DFT results

interstitial H near SiO2 on Si-strained Si0.75Ge0.25(001), 6.8 Å inside Si0.75Ge0.25 from interface 2, neighbours 1 Ge + 1 Si (charge +1) and 1 Si (charge -1); TASK (remark: one site in one model; its depth differs with its charge; the same calculation in HSE06 missed its lab check); E(+1/-1) − EV, with EV of Si0.75Ge0.25: 0.35 eV